Computed values

ordered Sc0.4Al0.6N (Imm2); optB88-vdW; m_e*: 0.83 m₀
HfSnPtSe6 (Cm); rVV10; m_e*: 1.93 m₀
KLi2F3 (I4/mmm); r2SCAN-L; m_e*: 0.64 m₀
antimony(V) sulfide (Sb2S5) (C2/c); r2SCAN+D3(BJ)-ATM (remark: doubtful: the gap is so narrow that the bands may be inverted); m_e*: 0.15 m₀
Ba2HgO3 (R-3m); DFT (r2SCAN) (remark: doubtful: two programs disagree under PBEsol); m_e*: 0.83 m₀
LiAg2Al3O6 (C2/m); AM05; m_e*: 0.58 m₀
Na2AgAsTe4 (I-4); r2SCAN+D3(BJ) (remark: doubtful); m_e*: 1.05 m₀
SrGe2BrCl5 (Cm); SCAN+rVV10 (remark: doubtful); m_e*: 0.80 m₀
K4TeSe (P4/mmm); DFT-PBEsol; m_e*: 0.31 m₀
MgPb3SeTe3 (R3m); HLE17; m_e*: 0.62 m₀
Cs2TeBr4I2 (I4/mmm); DFT (r2SCAN); m_e*: 0.39 m₀
Be2Zn2Te3S (Cm); DFT (r2SCAN); m_e*: 0.26 m₀
RbLiTeCl6 (P312); hybrid DFT (HSE06); m_e*: 1.65 m₀
CsKTe (F-43m); WC; m_e*: 0.32 m₀
CsCuCdS2 (Cmme); DFT-PBEsol; m_e*: 0.36 m₀
LiRhS2 (P-3m1); DFT (LDA); m_e*: 0.60 m₀